{"formula": "amorphous indium-zinc oxide (1:5 In:Zn)", "case": "O atom (neighbours Zn at 1.92 Å (which has 4 O), Zn at 1.98 Å (4 O), In at 2.06 Å (5 O); 2.48 Å from the defect) at interstitial H (charge 0; as H on metal; nearest metals Zn at 1.7 Å, Zn at 1.7 Å, Zn at 2.4 Å, Zn at 2.5 Å and Zn at 2.9 Å)", "xc": "LAK on r²SCAN geometries", "remark": "a learned potential made the glass; the structure isn't a minimum in HSE06; this form is never the stable one in HSE06", "A_iso(¹⁷O) [MHz]": -33.7, "smallest-magnitude principal value of the ¹⁷O hyperfine tensor [MHz]": -13.6, "intermediate-magnitude ¹⁷O A-tensor principal component [MHz]": -14.0, "¹⁷O hyperfine tensor eigenvalue of greatest magnitude [MHz]": -73.5}
{"formula": "HfO2 with the monoclinic P21/c structure, La acceptors on 6.25% of the cation sublattice, O-site vacancies (1.56%) providing charge compensation", "case": "in-plane lattice fixed to the polar phase's (111) plane at +2% biaxial strain, most stable orientation of this phase, one Hf30La2O63 special quasirandom structure", "xc": "DFT-r2SCAN", "remark": "not checked against measurements", "shortest pseudocubic lattice parameter [Å]": 4.989, "median of the three pseudocubic lattice parameters [Å]": 5.156, "long-axis lattice parameter of the pseudocubic cell [Å]": 5.332}
{"formula": "Cu2O(100) surface bearing 5.6 bridging OH groups per nm², representing the native oxide of copper", "case": "reaction HfCp2Me2 → Hf(C5H5)2Me* + Me* (with one of the surface's OH pulled off it and onto the Hf in the product's settled form, so that the unit has no bond to the surface; HfCp2Me2 = bis(cyclopentadienyl)dimethylhafnium), cell footprint 1.43 nm²", "xc": "optB88-vdW//r²SCAN+rVV10", "remark": "not checked against measurements; a product has no bond to the surface, and might desorb", "ΔE_rxn (separated reactants → adsorbed products, surface annealed) [eV]": -1.84}
{"formula": "clean W(110) surface", "case": "inhibitor layer of p-toluidine (bound by toluidine → C7H8N* + ½ H2), cell footprint 1.48 nm²", "xc": "r²SCAN+rVV10", "remark": "this method missed its lab check on layers' densities and losses", "coverage at saturation, defined by site exhaustion or by further molecules gaining over 2.0 eV less than the first [molecules per nm²]": 2.0}
{"formula": "h-BN", "sg": "P63/mmc", "case": "interstitial H next to interstitial H, at the measured lattice, charge +1, spin 1/2, about Cs symmetry, nucleus: N with 3 B at 1.46 Å, 1.86 Å from the atom with the most spin", "xc": "r²SCAN on HSE06 geometries", "remark": "this charge is never the stable one; in a test radical the isotropic part was over 25% off the all-electron value", "¹⁴N isotropic hyperfine coupling constant [MHz]": 22.0, "¹⁴N anisotropic hyperfine constant b (A∥ = a + 2b) [MHz]": 8.74}
{"formula": "Br-covered Mo(110) at a coverage of 7.2 Br atoms/nm², starting from the clean surface", "case": "removal of one surface atom as Mo(g), simulation cell with a 0.84 nm² cross-section parallel to the surface", "xc": "r²SCAN+rVV10", "remark": "not checked against measurements; an upper bound", "lowest removal energy found among the sites, with any ligands supplied by the surface [eV]": 7.02}
{"formula": "atomic F adsorbed on AlN(10-10), with one F on each top Al and one H on each top N", "case": "coverage 1.08 per nm²", "xc": "rev-vdW-DF2//r²SCAN+rVV10", "remark": "not checked against measurements; a bond of the surface opens", "adsorption energy (negative if bound) [eV]": -1.95, "energy of adsorption from half an isolated F2 molecule [eV]": -0.77}
{"formula": "MoS2 monolayer", "case": "one impact of a neutral 15 eV Ar atom, perpendicular impact on a slab at 0 K, lateral offsets of 1.44 and 1.89 Å from two uppermost S atoms, depth positive below the highest host atom and negative above", "xc": "r²SCAN molecular dynamics", "remark": "one trajectory, not a mean", "projectile nearest-neighbour distance after 70.3 fs [Å]": 2.41, "projectile nearest-neighbour distance after 88.2 fs [Å]": 2.64, "projectile nearest-neighbour distance after 101.4 fs [Å]": 2.99, "projectile nearest-neighbour distance after 113.9 fs [Å]": 3.50, "projectile nearest-neighbour distance after 126.2 fs [Å]": 4.07}